Calculated properties

According to r2SCAN, Zn(IO$_{3}$)$_{2}$ (space group P2$_{1}$) has an elastic constant (C11) of 95.9 GPa, an elastic constant (C12) of 24.2 GPa, an elastic constant (C13) of 38.3 GPa, an elastic constant (C22) of 28.6 GPa, an elastic constant (C23) of 31.8 GPa and an elastic constant (C33) of 94.6 GPa.
According to r2SCAN, indium niobium oxide (InNb$_{3}$O$_{9}$) (space group P2$_{1}$) has an elastic constant (C46) of 10.5 GPa.
At the r2SCAN and HSE06 level, CuS$_{3}$O$_{9}$ (space group Cc) shows an elastic constant (C11) of 45.3 GPa, an elastic constant (C12) of 32.9 GPa, an elastic constant (C13) of 31.2 GPa, an elastic constant (C22) of 56.3 GPa, an elastic constant (C23) of 30.6 GPa and an elastic constant (C33) of 40.3 GPa.
According to r2SCAN, zinc beryllium sulfide (Zn$_{3}$BeS$_{4}$) (space group R3m) has an elastic constant (C11) of 140 GPa, an elastic constant (C12) of 55.1 GPa, an elastic constant (C13) of 46.8 GPa, an elastic constant (C33) of 165 GPa, an elastic constant (C44) of 35.1 GPa and an elastic constant (C14) of 12.8 GPa.
According to r2SCAN, gallium aluminum arsenide (GaAl$_{2}$As$_{3}$) (space group Cc) has an elastic constant (C11) of 144 GPa, an elastic constant (C12) of 45.1 GPa, an elastic constant (C13) of 35.8 GPa, an elastic constant (C22) of 144 GPa, an elastic constant (C23) of 36.0 GPa and an elastic constant (C33) of 153 GPa.
At the r2SCAN+rVV10 and r2SCAN level, silver magnesium aluminum selenide (AgMg$_{2}$AlSe$_{4}$) (space group I$\bar{4}$2m) shows an elastic constant (C11) of 71.4 GPa, an elastic constant (C12) of 49.2 GPa, an elastic constant (C13) of 48.9 GPa, an elastic constant (C33) of 65.0 GPa, an elastic constant (C44) of 24.3 GPa and an elastic constant (C66) of 25.3 GPa.
According to r2SCAN+rVV10 and r2SCAN, NH4Be2(BO3)F2 (space group R3) has an elastic constant (C11) of 243 GPa, an elastic constant (C12) of 70.1 GPa, an elastic constant (C13) of 23.1 GPa, an elastic constant (C33) of 34.4 GPa, an elastic constant (C44) of 21.9 GPa and an elastic constant (C14) of 10.8 GPa.
According to r2SCAN, ordered ZnSe$_{0.5}$S$_{0.5}$ (space group R3m) has an elastic constant (C11) of 123 GPa, an elastic constant (C12) of 49.0 GPa, an elastic constant (C13) of 41.1 GPa, an elastic constant (C33) of 133 GPa, an elastic constant (C44) of 28.2 GPa and an elastic constant (C14) of -11.9 GPa.
According to r2SCAN+rVV10 and r2SCAN, barium arsenide (BaAs) (space group P$\bar{6}$2m) has an elastic constant (C11) of 59.3 GPa, an elastic constant (C12) of 30.2 GPa, an elastic constant (C13) of 26.6 GPa, an elastic constant (C33) of 57.4 GPa and an elastic constant (C44) of 23.7 GPa.
At the r2SCAN level, half-Heusler HfIrSb shows an elastic constant (C11) of 265 GPa, an elastic constant (C12) of 122 GPa and an elastic constant (C44) of 83.3 GPa.
At the r2SCAN level, K$_{3}$Nb$_{3}$O$_{6}$(BO$_{3}$)$_{2}$ (space group P31m) shows an elastic constant (C11) of 294 GPa, an elastic constant (C12) of 112 GPa, an elastic constant (C13) of 66.9 GPa, an elastic constant (C33) of 143 GPa, an elastic constant (C44) of 21.8 GPa and an elastic constant (C15) of -1.3 GPa.
According to r2SCAN+rVV10 and r2SCAN, Ag$_{2}$SiSe$_{3}$ (space group Cmc2$_{1}$) has an elastic constant (C11) of 46.1 GPa, an elastic constant (C12) of 45.8 GPa, an elastic constant (C13) of 32.6 GPa, an elastic constant (C22) of 83.9 GPa, an elastic constant (C23) of 49.5 GPa and an elastic constant (C33) of 78.9 GPa.